crystal & case & method & remark & activation energy from the adsorbed state [eV] \\
\hline
Si(100)-(2×1):Cl with one Cl on each dimer atom & etch step (*Si)SiCl3 + Cl(g) → *Si• + SiCl4(g) (Cl• breaking the last Si-Si back bond; once the site has reacted with 2 Cl2), 1.18 nm² cell & HSE06-D3(BJ)//r2SCAN+rVV10 with a ωB97M-V cluster correction & r2SCAN+rVV10 missed its lab check on barriers; includes the strain of a crowded layer; semilocal DFT tends to lower or remove radicals' barriers & 0.63 \\